{"compound": "CaNi2Pd2Ga6", "space_group": "Amm2, orthorhombic", "method": "PET-OMat-S (machine-learned potential)", "transverse speed of sound in a polycrystal [km/s]": 1.953, "elastic Debye temperature [K]": 258.3}
{"compound": "Pt3B", "space_group": "P2221, orthorhombic", "system": "Al_{B}, 1 in 8", "method": "SevenNet-0 (machine-learned potential)", "substitution energy [eV]": -0.98}
{"compound": "Mg3In2SnO8", "space_group": "Cm, monoclinic", "system": "neutral Mg_{In} (site 1 of 2), 28-atom cell, from the pure elements", "method": "HSE06 hybrid DFT", "remark": "doubtful: it includes the strain energy of another functional's geometry", "formation energy [eV]": 0.66}
{"compound": "Nb14PtSn", "space_group": "Cmmm", "system": "neutral Sn-on-Nb antisite (site 5 of 6), 32-atom cell, from the pure elements", "method": "r2SCAN meta-GGA", "formation energy [eV]": -0.20}
{"compound": "CsK3Sc2In2O8", "space_group": "C2/m", "method": "SevenNet-l3i5 (machine-learned potential)", "bulk modulus [GPa]": 84}
{"compound": "Zr2TiAl3", "space_group": "P63/mmc", "method": "PET-MAD-S 1.6 (machine-learned potential)", "lowest optical phonon at the zone centre (negative if imaginary) [cm⁻¹]": 106.8}
{"compound": "ZrTiN", "space_group": "C2/m, monoclinic", "system": "neutral N_{i}, 36-atom cell, from the pure elements", "method": "r2SCAN meta-GGA", "formation energy [eV]": -3.84}
{"compound": "InGa2B2P5", "space_group": "R3m", "system": "(11-20) surface, 3.6 Å film", "method": "r2SCAN meta-GGA", "electron affinity [eV]": 3.91}
{"compound": "Ti2IrAl3", "space_group": "P63/mmc, hexagonal", "system": "Ag_{Ir}, 1 in 6", "method": "HISS", "density of states within about 0.4 eV of the Fermi level [states/eV per atom]": 0.284, "spin polarisation near the Fermi level [%]": 22.03, "largest spin moment on one atom [μB]": 1.247}
{"compound": "AlB2-type CrB2", "system": "Ti_{Cr}, 1 in 8", "method": "r2SCAN+rVV10", "remark": "doubtful: it includes the strain energy of another functional's geometry", "substitution energy [eV]": -2.35}
{"compound": "PdIn", "space_group": "P6/mmm, hexagonal", "method": "SOGGA", "density of states within about 0.4 eV of the Fermi level [states/eV per atom]": 0.398}
{"compound": "Ca4BiTe2Br", "space_group": "Cccm, orthorhombic", "method": "r2SCAN meta-GGA", "lattice constant a [Å]": 9.027, "lattice constant b [Å]": 12.68, "lattice constant c [Å]": 9.048, "density [g/cm³]": 4.517, "mean distance to the nearest neighbour [Å]": 3.145, "mean distance from Bi to its 6 nearest neighbours [Å]": 3.138}
{"compound": "MgRh2Al", "space_group": "P4/mmm, tetragonal", "method": "v2-sregTM", "density of states within about 0.4 eV of the Fermi level [states/eV per atom]": 0.305}
{"compound": "K2CdGeO4", "space_group": "I-4", "method": "HSE06 hybrid DFT", "computed smallest direct gap [eV]": 4.091}
{"compound": "CuGeAsSe", "space_group": "R3m, rhombohedral", "system": "(11-20) face, 5.9 Å film", "method": "r2SCAN meta-GGA", "work function [eV]": 5.29}
{"compound": "NbO", "space_group": "Pm-3m, cubic", "system": "Al_{Nb}, 1 in 12", "method": "PET-OMat-S (machine-learned potential)", "substitution energy [eV]": 0.51}